## rhombohedral ZrMnZn3Cu (R3m)
DFT-r2SCAN results
enthalpy of formation: -0.20 eV per atom

## 2H-chromium disulfide
r²SCAN+D3(BJ) results
enthalpy of formation: -0.71 eV per atom

## tetragonal LaRuIrAsSi (P4mm), (2,2) superlattice
HSE12s+SOC results
calculated bandgap: 0.00 eV

## TiCo2Cu (P4/mmm)
TM results
electronic DOS in a window of about ±0.4 eV centered on the Fermi energy: 0.557 states/eV per atom
spin polarisation of the electronic states near the Fermi level: -64.97 %
maximum spin magnetic moment on a single atom: 0.587 μ_B

## Ga2TeSe, 2D form, double layer, 180° relative rotation, Se facing a hollow of the other layer
r²SCAN+D3(BJ) results
remark: doubtful
electron affinity: 3.67 eV

## orthorhombic MgIrRuCoC (Pmmm), (3,3) superlattice
MACE-MPA-0 (machine-learned potential) results
average volume per atom: 12.5 Å³ per atom

## Hf8VMo (P21/m), 2 + 2 superlattice
DFT-PBEsol results
enthalpy of formation: 0.08 eV per atom

## monoclinic K2CAs2 (C2/m)
DFT-r2SCAN results
remark: doubtful
effective mass of electrons: 1.19 m0

## orthorhombic VWC2 (Imm2)
r²SCAN-L results
electronic DOS in a window of about ±0.4 eV centered on the Fermi energy: 0.672 states/eV per atom

## Cd2TeSSe4 (C2/m), 1 + 1 superlattice
DFT-PBEsol results
electronic DOS in a window of about ±0.4 eV centered on the Fermi energy: 0.200 states/eV per atom

## orthorhombic AgCu2 (Cmcm)
BEEF-vdW results
calculated bandgap: 0.00 eV

## tetragonal Ti2Si (P4/nmm)
AM05 results
electronic DOS in a window of about ±0.4 eV centered on the Fermi energy: 0.888 states/eV per atom

## orthorhombic TiGeO4 (Cmmm), (1,1) superlattice
DFT-HSE06 results
remark: doubtful: two programs disagree under PBEsol
real part of the complex refractive index at 589 nm: 2.167
extinction coefficient k at 193 nm: 0.816

## trigonal Ru3AsP (P3m1), (3,3) superlattice
rev-vdW-DF2 results
electronic DOS in a window of about ±0.4 eV centered on the Fermi energy: 0.660 states/eV per atom

## Ni4CuAgPb2 (P21/m), 2 + 2 superlattice
DFT-r2SCAN results
average volume per atom: 14.5 Å³ per atom

## monoclinic Y2SnGe (C2/m), (4,4) superlattice
PET-MAD-S 1.6 (machine-learned potential) results
average volume per atom: 25.3 Å³ per atom